{"formula": "BaZnOS", "sg": "Pca21", "case": "neutral S vacancy, 32-atom cell, from the pure elements", "xc": "DFT-HSE06", "remark": "doubtful: it includes the strain energy of another functional's geometry", "E_f [eV]": 3.73}
{"formula": "CrZnSF₅", "sg": "No. 1", "case": "neutral oxygen at an interstitial site, 32-atom simulation cell, with respect to the elemental phases", "xc": "DFT-PBEsol", "E_f [eV]": -1.97}
{"formula": "Ba₄SrGaAl₅", "sg": "No. 187", "case": "neutral barium vacancy (16-fold site), 44-atom simulation cell, with respect to the elemental phases", "xc": "SevenNet-0 (machine-learned potential)", "E_f [eV]": 0.91}
{"formula": "InGa₅P₄As₂", "sg": "No. 8", "case": "neutral gallium vacancy (site 3 of 5), 36-atom simulation cell, with respect to the elemental phases", "xc": "DFT-r2SCAN", "E_f [eV]": 4.10}
{"formula": "FeIr₆Pt", "sg": "No. 123", "case": "neutral iridium vacancy (next to 8 Ir and 4 Pt), 32-atom simulation cell, with respect to the elemental phases", "xc": "DFT-PBEsol", "E_f [eV]": 1.17}
{"formula": "Rh₂InSi", "sg": "No. 123", "case": "neutral rhodium vacancy, 32-atom simulation cell, with respect to the elemental phases", "xc": "DFT-r2SCAN", "E_f [eV]": 1.68}
{"formula": "MgAg₂TiSe₄", "sg": "No. 82", "case": "neutral selenium vacancy, 32-atom simulation cell, with respect to the elemental phases", "xc": "MACE-MPA-0+D3(BJ) (machine-learned potential)", "E_f [eV]": 2.69}
{"formula": "Ag12CuIn3", "sg": "P4/mmm", "case": "neutral Ag vacancy (site 4 of 5), 32-atom cell, from the pure elements", "xc": "DFT-HSE06", "remark": "doubtful: it includes the strain energy of another functional's geometry", "E_f [eV]": 0.64}
{"formula": "SnB₂TiO₆", "sg": "No. 148", "case": "neutral oxygen self-interstitial, 40-atom simulation cell, with respect to the elemental phases", "xc": "DFT-PBEsol", "E_f [eV]": -0.50}
{"formula": "SrZn₂F₆", "sg": "No. 12", "case": "neutral zinc vacancy, 36-atom simulation cell, with respect to the elemental phases", "xc": "r²SCAN+D3(BJ)-ATM", "E_f [eV]": 8.22}
{"formula": "Hf₂RhAl₃", "sg": "No. 166", "case": "neutral rhodium-on-hafnium antisite defect, 24-atom simulation cell, with respect to the elemental phases", "xc": "optB86b-vdW", "remark": "doubtful: it includes the strain energy of another functional's geometry", "E_f [eV]": -0.21}
{"formula": "Ag₂Cu₂Al", "sg": "No. 156", "case": "neutral aluminum-on-copper antisite defect (site 2 of 4), 40-atom simulation cell, with respect to the elemental phases", "xc": "DFT-PBEsol", "E_f [eV]": -0.30}